Computed values

ωB97M-V//ωB97X-D3(BJ) predicts that gas-phase ligand exchange between ReF6 and Al(CH3)2Cl to form ReClF5 and Al(CH3)2F has a Eckart tunneling factor at the highest transition state (100 °C) of 1, a Eckart tunneling factor at the highest transition state (200 °C) of 1, a Eckart tunneling factor at the highest transition state (300 °C) of 1 and a Eckart tunneling factor at the highest transition state (400 °C) of 1.
ωB97M-V//ωB97X-D3(BJ) gives the BBr2 + GeH3Br abstraction channel of the gas-phase BBr3 + GeH3 reaction a Eckart tunneling factor at the highest transition state (100 °C) of 1, a Eckart tunneling factor at the highest transition state (200 °C) of 1, a Eckart tunneling factor at the highest transition state (300 °C) of 1 and a Eckart tunneling factor at the highest transition state (400 °C) of 1.
ωB97M-V//ωB97X-D3(BJ) predicts that the oxidative addition reaction MoCl4 + H2S → MoH(SH)Cl4 in the gas phase has a Eckart tunneling factor at the highest transition state (100 °C, singlet path) of 1, a Eckart tunneling factor at the highest transition state (200 °C, singlet path) of 1, a Eckart tunneling factor at the highest transition state (300 °C, singlet path) of 1 and a Eckart tunneling factor at the highest transition state (400 °C, singlet path) of 1.
ωB97M-V//ωB97X-D3(BJ) predicts that the gas-phase protolysis B(CH3)3 + CH3C(O)OH → B(CH3)2(OC(CH3)(O)) + CH4 has a Eckart tunneling factor at the highest transition state (100 °C) of 2.7, a Eckart tunneling factor at the highest transition state (200 °C) of 1.8, a Eckart tunneling factor at the highest transition state (300 °C) of 1.5 and a Eckart tunneling factor at the highest transition state (400 °C) of 1.3.
ωB97M-V//ωB97X-D3(BJ) (ωB97X-V for some structures) gives the gas-phase ligand exchange MoCl4 + Al(C2H5)3 → Mo(C2H5)Cl3 + Al(C2H5)2Cl a Eckart tunneling factor at the highest transition state (100 °C) of 1, a Eckart tunneling factor at the highest transition state (200 °C) of 1, a Eckart tunneling factor at the highest transition state (300 °C) of 1 and a Eckart tunneling factor at the highest transition state (400 °C) of 1.
ωB97M-V//ωB97X-D3(BJ) predicts that the gas-phase reaction SiF3NH2 + NH3 → SiF2(NH2)2 + HF has a Eckart tunneling factor at the highest transition state (100 °C) of 1.4, a Eckart tunneling factor at the highest transition state (200 °C) of 1.2, a Eckart tunneling factor at the highest transition state (300 °C) of 1.2 and a Eckart tunneling factor at the highest transition state (400 °C) of 1.1.
ωB97M-V//ωB97X-D3(BJ) gives the gas-phase reaction MoCp2 + SiH(OSiH3)3 → MoH(Si(OSiH3)3)Cp2 (second reactant: a molecular model of a hydride; surface modeled: silica) (remark: spin-contaminated) a Eckart tunneling factor at the highest transition state (100 °C, singlet path) of 1, a Eckart tunneling factor at the highest transition state (200 °C, singlet path) of 1, a Eckart tunneling factor at the highest transition state (300 °C, singlet path) of 1 and a Eckart tunneling factor at the highest transition state (400 °C, singlet path) of 1.
ωB97M-V//ωB97X-D3(BJ) predicts that gas-phase ligand exchange between Al(CH3)2Cl and SiH2I2 to form Al(CH3)ClI and SiH2ICH3 has a Eckart tunneling factor at the highest transition state (100 °C) of 1, a Eckart tunneling factor at the highest transition state (200 °C) of 1, a Eckart tunneling factor at the highest transition state (300 °C) of 1 and a Eckart tunneling factor at the highest transition state (400 °C) of 1.